First-principles data

r²SCAN+rVV10 predicts that the short-circuited RuAl(001)/wz-Zn0.67Mg0.33O(0001)/RuAl(001) heterostructure with each electrode terminated by its Al plane (8 cation planes thick, ordered alloy with zigzag chains of the rarer cation, CsCl-type RuAl strained to fit the film, abrupt single-domain model, planes counted from the interface that the polarization points away from) (remark: not checked against measurements; the electrode is strained by up to 5.9%) has a cation–anion polar displacement along the film normal in cation plane 1 of 0.60 Å, a cation–anion polar displacement along the film normal in cation plane 2 of 0.62 Å, a cation–anion polar displacement along the film normal in cation plane 3 of 0.61 Å, a cation–anion polar displacement along the film normal in cation plane 4 of 0.60 Å, a cation–anion polar displacement along the film normal in cation plane 5 of 0.60 Å and a cation–anion polar displacement along the film normal in cation plane 6 of 0.59 Å.
r²SCAN+rVV10 gives a short-circuited metal-insulator-metal stack (metal: Mo(110), insulator: wurtzite Al0.67Sc0.33N(0001)) (8 cation planes thick, ordered alloy with zigzag chains of the rarer cation, bcc Mo strained to fit the film, abrupt single-domain model, with 1/3 H added for each outermost cation at its top interface, polarized away from the top interface, planes counted from the interface that the polarization points away from) (remark: not checked against measurements) a cation–anion polar displacement along the film normal in cation plane 1 of 0.54 Å, a cation–anion polar displacement along the film normal in cation plane 2 of 0.51 Å, a cation–anion polar displacement along the film normal in cation plane 3 of 0.51 Å, a cation–anion polar displacement along the film normal in cation plane 4 of 0.52 Å, a cation–anion polar displacement along the film normal in cation plane 5 of 0.52 Å and a cation–anion polar displacement along the film normal in cation plane 6 of 0.52 Å.
r²SCAN+rVV10 predicts that the WSi2(110)/w-Al0.86B0.14N(0001)/WSi2(110) heterostructure under short-circuit boundary conditions (8 cation planes thick, ordered alloy with zigzag chains of the rarer cation, tetragonal WSi2 strained to fit the film, single domain, planes counted from the interface that the polarization points away from) (remark: not checked against measurements; an interface reacted) has a cation–anion polar displacement along the film normal in cation plane 1 of 0.59 Å, a cation–anion polar displacement along the film normal in cation plane 2 of 0.54 Å, a cation–anion polar displacement along the film normal in cation plane 3 of 0.55 Å, a cation–anion polar displacement along the film normal in cation plane 4 of 0.55 Å, a cation–anion polar displacement along the film normal in cation plane 5 of 0.55 Å and a cation–anion polar displacement along the film normal in cation plane 6 of 0.55 Å.
r²SCAN+rVV10 gives the short-circuited NiAl(001)/wz-Zn0.67Mg0.33O(0001)/NiAl(001) heterostructure with each electrode terminated by its Ni plane (8 cation planes thick, ordered alloy with zigzag chains of the rarer cation, CsCl-type NiAl strained to fit the film, abrupt single-domain model, planes counted from the interface that the polarization points away from) (remark: not checked against measurements) a cation–anion polar displacement along the film normal in cation plane 1 of 0.58 Å, a cation–anion polar displacement along the film normal in cation plane 2 of 0.62 Å, a cation–anion polar displacement along the film normal in cation plane 3 of 0.62 Å, a cation–anion polar displacement along the film normal in cation plane 4 of 0.62 Å, a cation–anion polar displacement along the film normal in cation plane 5 of 0.62 Å and a cation–anion polar displacement along the film normal in cation plane 6 of 0.62 Å.